First-principles data

chromium(II) orthophosphate (space group P-1); HSE06; ε∞: 3.11; index of refraction: 1.76; n_max − n_min: 0.065; reflectivity below the band gap: 0.076; electronic part of the polarisability (αel): 15.3 Å³ per formula unit
Ba2YCoO5 (barium yttrium cobalt oxide) (space group P2_1/c); HSE06; ε∞: 4.00; index of refraction: 2.00; n_max − n_min: 0.083; reflectivity below the band gap: 0.111; electronic part of the polarisability (αel): 17.8 Å³ per formula unit
KLiBeF4 (space group P63); HSE06; ε∞: 1.76; index of refraction: 1.33; n_max − n_min: 0.004; reflectivity below the band gap: 0.020; electronic part of the polarisability (αel): 4.53 Å³ per formula unit
Cs2S2O3·H2O (space group C2/m); r2SCAN; ε∞: 2.72; ionic permittivity: 3.68; index of refraction: 1.65; n_max − n_min: 0.077; reflectivity below the band gap: 0.060; electronic part of the polarisability (αel): 16.0 Å³ per formula unit
silicon monotelluride (space group Cmc2_1); r2SCAN and r2SCAN+rVV10; ε∞: 10.7; ionic permittivity: 2.32; index of refraction: 3.27; n_max − n_min: 0.463; reflectivity below the band gap: 0.282; electronic part of the polarisability (αel): 10.4 Å³ per formula unit
SrMg2FeH8 (strontium magnesium iron hydride) (space group P-3m1); r2SCAN; ε∞: 4.18; ionic permittivity: 7.77; index of refraction: 2.05; n_max − n_min: 0.047; reflectivity below the band gap: 0.118; electronic part of the polarisability (αel): 13.9 Å³ per formula unit
zinc blende boron monophosphide (space group F-43m); HSE06; ε∞: 8.35; index of refraction: 2.89; n_max − n_min: 0.000; reflectivity below the band gap: 0.236; electronic part of the polarisability (αel): 3.96 Å³ per formula unit; vs experiment: electronic permittivity 8.2 (zinc-blende), refractive index 3.32 (at 488 nm, 298 K, Brewster angle)
Ba1 Ge1 O6 Te1 (space group P312); r2SCAN; ε∞: 3.24; ionic permittivity: 6.45; index of refraction: 1.80; n_max − n_min: 0.113; reflectivity below the band gap: 0.082; electronic part of the polarisability (αel): 13.5 Å³ per formula unit
CuTa2F12 (space group P-1); HSE06; ε∞: 2.27; index of refraction: 1.51; n_max − n_min: 0.022; reflectivity below the band gap: 0.041; electronic part of the polarisability (αel): 13.9 Å³ per formula unit
Ca2 N3 P1 (space group Cmce); HSE06; ε∞: 4.51; index of refraction: 2.12; n_max − n_min: 0.045; reflectivity below the band gap: 0.130; electronic part of the polarisability (αel): 9.68 Å³ per formula unit
CaGaNbO5 (calcium gallium niobium oxide) (space group C2/c); r2SCAN (remark: has imaginary modes); ε∞: 4.19; index of refraction: 2.05; n_max − n_min: 0.086; reflectivity below the band gap: 0.118; electronic part of the polarisability (αel): 12.7 Å³ per formula unit; highest polar LO phonon frequency: 826 cm^-1
As3 F1 Sr5 (space group I4/mcm); r2SCAN and r2SCAN+rVV10; ε∞: 7.43; ionic permittivity: 16.5; index of refraction: 2.73; n_max − n_min: 0.108; reflectivity below the band gap: 0.215; electronic part of the polarisability (αel): 41.4 Å³ per formula unit
Na2ZnV2O7 (space group P-421m); HSE06; ε∞: 2.92; index of refraction: 1.71; n_max − n_min: 0.127; reflectivity below the band gap: 0.068; electronic part of the polarisability (αel): 16.0 Å³ per formula unit
ZnMnIn2O6 (zinc manganese indium oxide) (space group R3); r2SCAN+U and HSE06; ε∞: 5.11; ionic permittivity: 10.6; index of refraction: 2.26; n_max − n_min: 0.064; reflectivity below the band gap: 0.150; electronic part of the polarisability (αel): 15.3 Å³ per formula unit
dysprosium sesquiselenide (space group Pnma); r2SCAN; ε∞: 8.53; ionic permittivity: 9.67; index of refraction: 2.92; n_max − n_min: 0.105; reflectivity below the band gap: 0.240; electronic part of the polarisability (αel): 20.8 Å³ per formula unit
BeZnSn2As4 (beryllium zinc tin arsenide) (space group I-42m); r2SCAN; ε∞: 12.7; ionic permittivity: 1.92; index of refraction: 3.56; n_max − n_min: 0.033; reflectivity below the band gap: 0.315; electronic part of the polarisability (αel): 36.1 Å³ per formula unit
Co1 O8 P2 Sr2 (space group P2_1/c); HSE06; ε∞: 2.71; index of refraction: 1.65; n_max − n_min: 0.026; reflectivity below the band gap: 0.060; electronic part of the polarisability (αel): 15.3 Å³ per formula unit
K2PdO2 (potassium palladium oxide) (space group Immm); HSE06; ε∞: 3.77; index of refraction: 1.94; n_max − n_min: 0.450; reflectivity below the band gap: 0.102; electronic part of the polarisability (αel): 9.22 Å³ per formula unit
sodium hexanitritoiridate(III) (space group R-3m); HSE06; ε∞: 2.67; index of refraction: 1.64; n_max − n_min: 0.124; reflectivity below the band gap: 0.058; electronic part of the polarisability (αel): 22.9 Å³ per formula unit
As1 Ga1 O3 (space group Cm); HSE06; ε∞: 3.67; index of refraction: 1.91; n_max − n_min: 0.057; reflectivity below the band gap: 0.099; electronic part of the polarisability (αel): 7.01 Å³ per formula unit
BaCuTiS3 (barium copper titanium sulfide) (space group Cmcm); HSE06; ε∞: 7.00; index of refraction: 2.65; n_max − n_min: 0.393; reflectivity below the band gap: 0.204; electronic part of the polarisability (αel): 19.6 Å³ per formula unit
LiGaW2O8 (lithium gallium tungsten oxide) (space group P2/c); HSE06; ε∞: 4.17; index of refraction: 2.04; n_max − n_min: 0.225; reflectivity below the band gap: 0.117; electronic part of the polarisability (αel): 15.8 Å³ per formula unit
Na2 O21 P6 Ta2 (space group P6_3/m); r2SCAN; ε∞: 2.68; ionic permittivity: 4.48; index of refraction: 1.64; n_max − n_min: 0.035; reflectivity below the band gap: 0.059; electronic part of the polarisability (αel): 38.9 Å³ per formula unit
BaSrSnSe4 (barium strontium tin selenide) (space group Ama2); HSE06; ε∞: 5.28; index of refraction: 2.30; n_max − n_min: 0.073; reflectivity below the band gap: 0.155; electronic part of the polarisability (αel): 31.7 Å³ per formula unit